Computed values

| Formula | Space group | Case | Functional | Result |
|---|---|---|---|---|
| TaNi4Ga | C2/m | (100) face, 4.2 Å film | r2SCAN | average nearest-neighbor distance ⟨dNN⟩ 2.404 Å; slab thickness between the outermost nuclei 2.458 Å; minimum nearest-neighbour distance 2.346 Å |
| Zn5S4Se | I-4m2 | (100) face, 3.8 Å film | r2SCAN | average nearest-neighbor distance ⟨dNN⟩ 2.260 Å; slab thickness between the outermost nuclei 2.921 Å; minimum nearest-neighbour distance 2.242 Å |
| layered hexagonal MgMoN2 | - | (11-20) face, 7.2 Å film | r2SCAN | average nearest-neighbor distance ⟨dNN⟩ 2.006 Å; slab thickness between the outermost nuclei 5.845 Å; minimum nearest-neighbour distance 1.865 Å |
| LaO2 | C2/m | (010) surface, 8.2 Å film | HSE06 | average nearest-neighbor distance ⟨dNN⟩ 2.012 Å; slab thickness between the outermost nuclei 6.076 Å; minimum nearest-neighbour distance 1.458 Å |
| HfTi2Si2 | P4/mbm | (100) surface, 3.4 Å film | r2SCAN | average nearest-neighbor distance ⟨dNN⟩ 2.560 Å; slab thickness between the outermost nuclei 1.938 Å; minimum nearest-neighbour distance 2.401 Å |
| Ag4Cu | Cmcm | (001) face, 6.0 Å film | r2SCAN | average nearest-neighbor distance ⟨dNN⟩ 2.727 Å; slab thickness between the outermost nuclei 4.090 Å; minimum nearest-neighbour distance 2.547 Å |
| Zr4NbPd3 | - | (110) film, about 7 Å thick, with Ag for the outermost Pd | PBEsol | average nearest-neighbor distance ⟨dNN⟩ 2.809 Å; distance between the outermost atomic planes 5.184 Å; substituent–host nearest-neighbor distance in the film 2.893 Å |
| Sr5Mg4Zn | P4/mmm | (101) face, 8.0 Å film | PBEsol | average nearest-neighbor distance ⟨dNN⟩ 3.252 Å; slab thickness between the outermost nuclei 7.473 Å; minimum nearest-neighbour distance 2.559 Å |